Computed values

With r2SCAN, we obtain for polar orthorhombic (Pca21) Hf0.5Zr0.5O2 with Cr on 18.8% of the cation sites and compensating vacancies on 4.69% of the O sites (fully relaxed, one Hf13Zr13Cr6O61 SQS, uniform shift-across (SA) switching path through Pbcm, O passing through the cation planes) (remark: the same calculation in r2SCAN+rVV10 missed its lab check; an electronic state is unsure; real films switch at far lower fields) an intrinsic coercive field from the path's steepest slope (forward) of 17.7 MV/cm and an intrinsic coercive field from the path's steepest slope (backward) of 25.2 MV/cm.

Calculations on hexagonal wurtzite Al0.67Sc0.33N with a cation-site Si fraction of 2.08% and an anion-site C fraction of 2.08% (zero stress, one Al31Sc16SiCN47 SQS supercell, coherent switching path through the planar layered-hexagonal structure) with LDA (remark: the same calculation in r2SCAN+rVV10 missed its lab check; real films switch at far lower fields) yield an intrinsic coercive field from the path's steepest slope (forward) of 8.9 MV/cm and an intrinsic coercive field from the path's steepest slope (backward) of 9.3 MV/cm.

With r2SCAN, we obtain for polar orthorhombic (Pca21) HfO2 with Er on 6.25% of the cation sites and compensating vacancies on 1.56% of the O sites (film orientation (111), biaxial strain -2%, one Hf30Er2O63 SQS, switching path: uniform, polar ↔ spacer layer swap) (remark: the same calculation in r2SCAN+rVV10 missed its lab check; real films switch at far lower fields) an intrinsic coercive field from the path's steepest slope (forward) of 11.9 MV/cm and an intrinsic coercive field from the path's steepest slope (backward) of 10.4 MV/cm.

Calculations on polar orthorhombic (Pca21) HfO2 with Sr on 6.25% of the cation sites and compensating vacancies on 3.12% of the O sites ((111) film at 0% biaxial strain, one quasi-random Hf30Sr2O62 cell, uniform polarization reversal through the tetragonal structure) with r²SCAN+rVV10 (remark: this method missed its lab check; the tetragonal structure is distorted; real films switch at far lower fields) yield an intrinsic coercive field from the path's steepest slope (forward) of 16.4 MV/cm and an intrinsic coercive field from the path's steepest slope (backward) of 9.1 MV/cm.